DFT results

Calculations on Cu3Ni4Fe in I4/mmm with r²SCAN yield a log moment slope with log volume of 0.63 and a hydrostatic bulk modulus of 192 GPa.
Calculations on Pt3MnSb8 in R-3 with r²SCAN yield a log moment slope with log volume of 1.27 and a hydrostatic bulk modulus of 96.5 GPa.
Calculations on Zr5Al3 in P63/mcm with r²SCAN yield a log moment slope with log volume of 5.69 and a hydrostatic bulk modulus of 95.7 GPa.
Calculations on ZnFe2Ti3 in P4/mmm with r²SCAN yield a log moment slope with log volume of 3.23 and a hydrostatic bulk modulus of 120 GPa.
Calculations on CrZr4 in I4/m with r²SCAN yield a log moment slope with log volume of 1.61 and a hydrostatic bulk modulus of 83.9 GPa.
With r²SCAN, we obtain for ordered Hf0.25Zr0.75V2 in R3m a log moment slope with log volume of 3.45 and a hydrostatic bulk modulus of 105 GPa.
Calculations on In5La6Sr in Immm with r²SCAN yield a log moment slope with log volume of 0.45 and a hydrostatic bulk modulus of 42.7 GPa.
With r²SCAN, we obtain for Mn3Zr in R-3m a log moment slope with log volume of 1.16 and a hydrostatic bulk modulus of 80.1 GPa.
With r²SCAN, we obtain for IrCo2 in C2/m a log moment slope with log volume of 0.65 and a hydrostatic bulk modulus of 230 GPa.
Calculations on Ta4FeTe4 in Pbam with r2SCAN+rVV10 yield a log moment slope with log volume of 0.34 and a hydrostatic bulk modulus of 21.8 GPa.
Calculations on Mn2LaBa3O8 in Amm2 with r2SCAN+U yield a log moment slope with log volume of 0.36 and a hydrostatic bulk modulus of 121 GPa.
Calculations on In3Ti2Zr2 in Cmmm with r²SCAN yield a log moment slope with log volume of 0.89 and a hydrostatic bulk modulus of 96.8 GPa.
Calculations on Zr6FeAs2 in P-62m with r²SCAN yield a log moment slope with log volume of 2.97 and a hydrostatic bulk modulus of 119 GPa.
With r²SCAN, we obtain for Zn3NbTi2 in P4/mmm a log moment slope with log volume of 0.91 and a hydrostatic bulk modulus of 128 GPa.
With r²SCAN, we obtain for CoFe2 in I4/mmm a log moment slope with log volume of 0.36 and a hydrostatic bulk modulus of 199 GPa.
With r²SCAN, we obtain for Sc5Ca in Cm a log moment slope with log volume of 0.02 and a hydrostatic bulk modulus of 46.0 GPa.